Computed values

Task: estimate the PET-OMAD-S (machine-learned potential) result for Na4SnS4 (P-421c) (-2% uniaxial strain along [110]).
Answer: strain-induced change in total energy 1.042 meV atom⁻¹ and uniaxial stress (tension positive) -0.702 GPa

Task: estimate the PET-OMAD-S (machine-learned potential) result for alpha-Si3N4 ((11-20) biaxial strain, ε = -1%).
Answer: strain-induced change in total energy 2.974 meV atom⁻¹ and avg. in-plane stress (+ = tension) -4.526 GPa

Q: What does PBE give for InGaAs2 (P3m1) (+1.5% biaxial strain in the (11-20) plane)?
A: The strain-induced change in total energy is 3.767 meV atom⁻¹ and the avg. in-plane stress (+ = tension) is 1.617 GPa.

Q: What does PET-OMat-S (machine-learned potential) give for fluorite-type Al2Cu (Fm-3m) (+1.5% biaxial strain in the (001) plane)?
A: The strain-induced change in total energy is 2.884 meV atom⁻¹ and the avg. in-plane stress (+ = tension) is 1.984 GPa.

Task: estimate the PBE result for InGaAlN3 (Cm, #8) ([100] axis strained uniaxially by -2.4%).
Answer: strain-induced change in total energy 5.459 meV atom⁻¹ and uniaxial stress (tension positive) -5.660 GPa

Q: What does MACE-MPA-0 (machine-learned potential) give for Zn4S3O (P3m1, #156) ((0001) biaxial strain, ε = +2%)?
A: The strain-induced change in total energy is 5.982 meV atom⁻¹ and the avg. in-plane stress (+ = tension) is 2.528 GPa.

Q: What does PBEsol give for ordered Cd0.5Zn0.5SnO3 (R3, #146) ((0001) biaxial strain, ε = +1%)?
A: The strain-induced change in total energy is 2.244 meV atom⁻¹ and the avg. in-plane stress (+ = tension) is 3.150 GPa.

Q: What does PET-OMat-S+D3(BJ) (machine-learned potential) give for YIn2GaO6 (R3, #146) (ε = +2% along [1-100], all other strain components zero)?
A: The strain-induced change in total energy is 3.942 meV atom⁻¹ and the uniaxial stress (tension positive) is 5.045 GPa.

Task: estimate the PET-OMAD-S (machine-learned potential) result for Mo4AlC3 (P6_3/mmc, #194) (ε = +3% along [11-20], all other strain components zero).
Answer: strain-induced change in total energy 10.29 meV atom⁻¹ and uniaxial stress (tension positive) 9.211 GPa

Task: estimate the LDA result for YGa2AlN4 (Pm) (-2.4% biaxial strain in the (001) plane).
Answer: strain-induced change in total energy 12.40 meV atom⁻¹ and avg. in-plane stress (+ = tension) -6.716 GPa

Task: estimate the r²SCAN result for Pb4Zr2Sb2O13 (Imm2) (-2.4% uniaxial strain along [100]).
Answer: strain-induced change in total energy 5.721 meV atom⁻¹ and uniaxial stress (tension positive) -5.123 GPa

Q: What does PBEsol give for a sheet of SnSSe (+2% biaxial strain in its plane)?
A: The strain-induced change in total energy is 7.604 meV atom⁻¹ and the mean in-plane stress (σxx + σyy)/2 (negative in compression) is 1.573 N/m.

Task: estimate the MACE-MPA-0 (machine-learned potential) result for HfTaNb2C4 (C2/m) (-2% biaxial strain in the (001) plane).
Answer: strain-induced change in total energy 20.70 meV atom⁻¹ and avg. in-plane stress (+ = tension) -14.74 GPa

Task: estimate the CHGNet 0.3.0 (machine-learned potential) result for L12-ordered Fe3Pt ((001) biaxial strain, ε = +2%).
Answer: strain-induced change in total energy 0.635 meV atom⁻¹ and avg. in-plane stress (+ = tension) 0.261 GPa

Task: estimate the MEAM (force field) result for beta-MnNi ((110) biaxial strain, ε = +2.4%) (remark: not the ground state).
Answer: strain-induced change in total energy 8.650 meV atom⁻¹ and avg. in-plane stress (+ = tension) 4.613 GPa

Task: estimate the PBE result for Cs4Cu6Te5 (P31m, #157) ((11-20) biaxial strain, ε∥ = +2.4%, ε⊥ = 0).
Answer: strain-induced change in total energy 1.645 meV atom⁻¹ and avg. in-plane stress (+ = tension) 0.309 GPa